{"formula": "α-CaF2 (110)/cubic CdTe (110) interface", "xc": "r2SCAN+rVV10", "work of separation [J/m²]": 0.257, "shortest distance across [Å]": 2.26, "interface dipole [eV]": -1.23}
{"formula": "Al (111) in contact with rock salt-type KBr (110)", "xc": "r2SCAN+rVV10", "spacing [Å]": 3.17}